rhombohedral Sr2CrRuO6 (R-3)
functional: GGA-PBE
mean atomic volume: 11.9 Å³/atom

Cs2AuAlF6 (I4/mmm)
functional: r²SCAN
mean atomic volume: 17.9 Å³/atom